Simulation summary

We ran LAK on r²SCAN geometries on an O atom (bonded to 2 In and 1 Ga at 1.82 to 2.14 Å) in amorphous InGaZnO4 of low density (4.75 g/cm³) (defect-free, quenched sample 7) (remark: such values missed their lab check; a learned potential made the glass) and found that its nuclear quadrupole coupling constant C_Q of ¹⁷O is 4.07 MHz.